Calculated properties

| formula | case | functional | sum of Hirshfeld atomic charges Σq over the fragment from reactant 1 [e] | total spin population on the atoms of the first reactant |
|---|---|---|---|---|
| pre-reaction complex of the gas-phase protolysis Pt(CH₃O)F₅ + CH₃OH → Pt(CH₃O)₂F₄ + HF | 2S+1 = 3 | ωB97X-D3(BJ) | -0.41 | 1.01 |